With r2SCAN+rVV10, we obtain for 80Al₂O₃-12Sc₂O₃-8La₂O₃ glass (mol%) (remark: a learned potential made the glass) a density of 3.480 g/cm³, a Young's modulus of 127.524 GPa, a mean coordination of the cations of 4.762, a mean bond length of 1.922 Å and a formation energy of -3.339 eV/atom.

Calculations on 44.2TiO₂-6.1Nb₂O₅-4.4Bi₂O₃-45.3TeO₂ glass (mol%) with r2SCAN+rVV10 (remark: a learned potential made the glass) yield a density of 5.05 g/cm³.

Calculations on Si₀.₇₈Ca₀.₂₂O₀.₃₉₆N₀.₉₂₃ glass with r2SCAN+rVV10 (remark: a learned potential made the glass) yield a density of 2.892 g/cm³, a Young's modulus of 157.622 GPa, a mean coordination of the cations of 4.496, a mean bond length of 1.955 Å and a formation energy of -1.732 eV/atom.

Calculations on Ge₂₀Te₃₀S₂₅Se₂₅ glass with r2SCAN+rVV10 (remark: a learned potential made the glass) yield a density of 4.20 g/cm³.

Calculations on Si₄₃Te₃₂S₂₅ glass with r2SCAN+rVV10 (remark: a learned potential made the glass) yield a density of 3.294 g/cm³, a Young's modulus of 24.289 GPa, a mean coordination of 2.857, a mean bond length of 2.364 Å and a formation energy of -0.187 eV/atom.

Calculations on amorphous Ge46Si17Se37 with r2SCAN+rVV10 (remark: a learned potential made the glass) yield a density of 4.42 g/cm³.

Calculations on non-crystalline Zr₅₄Nb₄₆ with DFT-r2SCAN (remark: a learned potential made the glass; some cells are partly ordered) yield a density of 7.29 g/cm³.

With a learned potential, we obtain for Si₀.₈₈Y₀.₁₂O₁.₅₅₉N₀.₂₅₄ glass a density of 2.680 g/cm³, a number density of 71.053 atoms/nm³ and a mean coordination of the cations of 4.237.

With DFT-r2SCAN, we obtain for non-crystalline Ca₇₀Mg₂₀La₁₀ (remark: a learned potential made the glass) a density of 2.01 g/cm³.

With r2SCAN+rVV10, we obtain for In₅Se₅₅Te₄₀ glass (remark: a learned potential made the glass) a density of 5.098 g/cm³, a Young's modulus of 16.919 GPa, a mean coordination of 2.300, a mean bond length of 2.610 Å and a formation energy of 0.028 eV/atom.

Calculations on 57.9SiO₂-32.8MgO-9.3Al₂O₃ glass (mol%) with r2SCAN+rVV10 (remark: a learned potential made the glass) yield a density of 2.67 g/cm³.

With r2SCAN+rVV10, we obtain for Hf₀.₇₈Y₀.₂₂O₀.₈₁₁N₀.₇₁₉ glass (remark: a learned potential made the glass) a density of 8.78 g/cm³.

With r2SCAN+rVV10, we obtain for amorphous Al93Hf7 oxide (remark: a learned potential made the glass) a density of 3.782 g/cm³, a Young's modulus of 158.242 GPa, a mean coordination of the cations of 4.689, a mean bond length of 1.839 Å and a formation energy of -3.251 eV/atom.

With DFT-r2SCAN, we obtain for non-crystalline Fe₇₆Co₁₄B₁₀ (remark: a learned potential made the glass; some cells are partly ordered) a density of 7.66 g/cm³.

With r2SCAN+rVV10, we obtain for Sb₁₁Ge₆Se₇₃Te₁₀ glass (remark: a learned potential made the glass) a density of 4.684 g/cm³, a Young's modulus of 14.741 GPa, a mean coordination of 2.304, a mean bond length of 2.495 Å and a formation energy of -0.029 eV/atom.

With r2SCAN+rVV10, we obtain for 60ZrO₂-34.7HfO₂-5.3Nb₂O₅ glass (mol%) (remark: a learned potential made the glass) a density of 6.56 g/cm³.